Simulation summary

Q: What does DD-PBE0 on HSE06 geometries give for the tantalum interstitial (Ta$_\text{i}$) in beta-N$_{4}$Si$_{3}$ (space group P6$_{3}$/m) (charge 0, spin 1/2, about S6 symmetry, nucleus: N with 3 Si at 1.72 to 1.74 Å, 3.34 Å from the atom with the most spin, mean of 6 alike)?
A: The ¹⁴N isotropic hyperfine coupling constant is 2.76 MHz, the nitrogen-14 anisotropic hyperfine parameter (A∥ − a)/2 is 0.57 MHz, the C$_{Q}$(¹⁴N) is -2.34 MHz and the N↑ − N↓ in the atom's Voronoi cell is 0.021 electrons.